According to a collision-limit estimate on PBE0-D3(BJ), the gas-phase reaction YCl3(py) → YCl3 + pyridine (py: pyridine) (remark: not checked against measurements) has a log10 of the upper-bound first-order rate constant (s⁻¹) in the high-pressure limit at 200 °C of 0.8.
At the DFT-HSE06 level, substitutional Sn on the Si site in zircon (ZrSiO₄) (remark: the host's gap may be too narrow) shows an E(2−/0) - E_VBM of 5.31 eV and an E_CBM - E(2−/0) of 1.15 eV.